r²SCAN run on MgZn5O6 in P-3m1 finished: wavenumber of the lowest-lying optical phonon at the Brillouin zone centre (negative if imaginary) = 68.28 1/cm, direction-averaged optical dielectric constant = 4.395, isotropically averaged refractive index n(λ → ∞) = 2.096
PBEsol+DMFT run on W₃Al₂V in P4/mmm, No. 123 finished: largest lasting magnetic moment of any d shell in the paramagnetic regime = 0.078 μB, largest instantaneous d-shell magnetic moment = 1.728 μB, QP mass enhancement = 1.024
vdW-DF-cx run on Nb₅Al in Cmmm, No. 65, under 7.5 GPa pressure finished: calculated electronic band gap = 0.00 eV
HSE run on NbLuN₂ in P6₃/mmc, No. 194 finished: calculated direct band gap = 0.700 eV, hole effective mass (harmonic mean over directions) = 0.103 mₑ, G_Hill = 194.9 GPa, VRH Young's modulus = 470.3 GPa, C11 = 516.1 GPa, C12 = 147.9 GPa